First-principles data

| Compound | Symmetry | Method | Remark | Result |
|---|---|---|---|---|
| WMo | Cmmm | revPBE | doubtful: it includes the strain energy of another functional's geometry | total-energy difference E − E_Imma 5.57 meV atom⁻¹ |
| orthorhombic LiV₂O₅ | Pmmn | LAK | - | net magnetization 0.12 μ_B/atom |